Calculated properties

VCr2C2 (space group Cmcm); DFT (r2SCAN); density 6.18 g/cm³; states at Fermi level 0.598 per eV per atom
beta-Ca2SiO4 (space group P2_1/c), (10-1) facet; DFT (r2SCAN); ionization energy 6.10 eV
Ti2MnZnO6 (space group R-3); r2SCAN+U; net moment 0.00 μB/atom
CuCd2InSe4 (space group Cm); DFT (r2SCAN); energy of formation -0.63 eV/atom
Ti3SnO8 (space group Cmmm); r2SCAN+U+rVV10; energy of formation -2.95 eV/atom
CaLiH3 (space group R-3c); DFT (r2SCAN); mean energy to give off all its H2 1.95 eV per molecule; mass that it can give off as H2 6.04 %
SnCa2Se4 (space group Cmmm), (001) facet; r2SCAN+rVV10; surface energy 0.55 J/m2
AlCo2Gd2 (space group Immm), (013) facet; DFT (r2SCAN); surface energy 1.21 J/m2